Simulation summary

When the band of the O-H stretch of OH bonded to Hf (the higher in wavenumber of 2 such; one mode per cell) at the reacting site after the step Hf-O-H* + Ti(OMe)4 → Hf-O-Ti(OMe)3* + MeOH (earlier: HfCl4 binds at O-H and loses Cl as HCl, then H2O replaces the grafted group's Cl with OH, releasing HCl (three times)) on SiO₂(101) (α-cristobalite, 4.9 single silanols/nm²) (1.6 nm² cell) is calculated with DFT (PBEsol) (remark: such values missed their lab check in r2SCAN+rVV10; the product may have lower forms), the harmonic wavenumber is 3785 cm-1.